First-principles data

formula & method & distance to the nearest Os atom (at the easiest hop's saddle) [Å] & height above the clean surface's outermost atom (at the easiest hop's saddle) [Å] & Bader charge (at the easiest hop's saddle) [e] & magnitude of its Hirshfeld spin moment (at the easiest hop's saddle) [μB] \\
\hline
single silver atom on the (0001) face of osmium & r2SCAN+rVV10 & 2.68 & 2.27 & 0.14 & 0.00 \\